Simulation summary

| Compound | Theory | Remark | Result |
|---|---|---|---|
| an O vacancy holding one H in amorphous In-Ga-Sn oxide (In:Ga:Sn = 1:1:1) | HSE06 (relaxed in HSE06) | a learned potential made the glass; not checked against measurements; the RPA puts such levels lower in energy; some of its traps are shallow in r2SCAN, and may ionise in a larger cell; at some sites another trap is over 1 eV lower | SD of the (+1/-1) CTL over sites 0.25 eV; SD of the (+1/-1) CTL over sites, with any downhill hop taken in both charge states 0.34 eV |
| a-In-Y-O (In:Y = 5:1) containing an H_i defect | HSE06 (relaxed in HSE06) | a learned potential made the glass; not checked against measurements; the RPA puts such levels lower in energy; some of its traps are shallow in r2SCAN, and may ionise in a larger cell | SD of the (+1/-1) CTL over sites 0.20 eV; SD of the (+1/-1) CTL over sites, with any downhill hop taken in both charge states 0.20 eV |
| substitutional H on an O site in amorphous indium silicon oxide (In/Si = 14/1) | DFT (r2SCAN) | a learned potential made the glass; not checked against measurements; the RPA puts such levels lower in energy; some of its traps are shallow in r2SCAN, and may ionise in a larger cell; leaves out sites that trap nothing; at some sites another trap is over 1 eV lower | SD of the (+1/-1) CTL over sites 0.41 eV; SD of the (+1/-1) CTL over sites, with any downhill hop taken in both charge states 0.45 eV |
| a-In-W-O (In:W = 5:1) containing an H_i defect | DD-PBE0 | a learned potential made the glass; not checked against measurements; single trapped electrons weren't searched, and may be lower in hybrids | SD of the (+1/-1) CTL over sites 0.19 eV; SD of the (+1/-1) CTL over sites, with any downhill hop taken in both charge states 0.19 eV; RMS deviation of the transition level E(+1/-1) from its site average (only the hydride considered at q = -1) 0.20 eV |
| single Cl-for-O substitution in an amorphous oxide with cation composition In:Ga:Zn = 3:2:1 | HSE06 (relaxed in HSE06) | a learned potential made the glass; not checked against measurements; some of its traps are shallow in r2SCAN, and may ionise in a larger cell | SD of the (+1/-1) CTL over sites 0.27 eV |
| substitutional H on an O site in amorphous indium magnesium oxide (In/Mg = 5/1) | HSE06 (relaxed in HSE06) | a learned potential made the glass; not checked against measurements; the RPA puts such levels lower in energy; only 6 of 12 sites gave a value; leaves out sites that trap nothing; some of its traps are shallow in r2SCAN, and may ionise in a larger cell | SD of the (+1/-1) CTL over sites 0.34 eV; SD of the (+1/-1) CTL over sites, with any downhill hop taken in both charge states 0.39 eV |
| a-In-Si-O (In:Si = 5:1) containing an H_i defect | HSE06 (relaxed in HSE06) | a learned potential made the glass; not checked against measurements; the RPA puts such levels lower in energy; some of its traps are shallow in r2SCAN, and may ionise in a larger cell | SD of the (+1/-1) CTL over sites 0.18 eV; SD of the (+1/-1) CTL over sites, with any downhill hop taken in both charge states 0.19 eV |